Calculated properties

NbS2 in No. 160, two-dimensional crystal, 4 layers by rVV10 -> density of states within about 0.2 eV of the Fermi level 0.704 states/eV per atom